{"compound": "Ni₈B₃C", "space_group": "P422", "method": "DFT-r2SCAN", "unit-cell parameter a [Å]": 4.888, "c [Å]": 4.270, "density [g/cm³]": 8.368, "average distance from each atom to its closest neighbor [Å]": 2.093, "minimum distance from B to its nearest neighbors [Å]": 2.094, "longest B–X distance (X = first-shell neighbor) [Å]": 2.135}
{"compound": "Nb₃CrC₃", "space_group": "R3m", "method": "r2SCAN-L", "calculated Eg [eV]": 0.00}
{"compound": "C8H8Fe2N8O4S2", "space_group": "P-1", "method": "HSE12s", "remark": "doubtful: a label or description may not fit the structure that was computed", "calculated Eg [eV]": 2.82}
{"compound": "CaGeSeO₆", "space_group": "P312", "method": "DFT-r2SCAN", "B0 [GPa]": 130}
{"compound": "LuAgSSe", "space_group": "C2/m", "method": "AM05", "electron effective mass [m_0]": 0.84}
{"compound": "BiPO₄", "space_group": "I4₁/amd", "method": "LC-ωPBE", "calculated Eg^dir [eV]": 11.36, "optical transition energy (median) [eV]": 15.93}
{"compound": "Hf₂Si", "space_group": "I4/mcm", "system": "under uniaxial strain of -1.5% in the [100] direction", "measured": "unstrained Hf2Si (I4/mcm): density 11.685 g/cm³ (X-ray); unstrained Hf2Si (tetragonal, I4/mcm): a = 6.48, c = 5.21 Å", "method": "DFT-r2SCAN", "c [Å]": 5.186, "density [g/cm³]": 11.64, "average distance from each atom to its closest neighbor [Å]": 2.712, "minimum distance from Si to its nearest neighbors [Å]": 2.593, "longest Si–X distance (X = first-shell neighbor) [Å]": 2.785, "strain averaged over the two transverse directions [%]": 0.365}
{"compound": "PtAuSe2", "space_group": "P2/m", "method": "MACE-MPA-0 (machine-learned potential)", "formation enthalpy [eV per atom]": -0.17}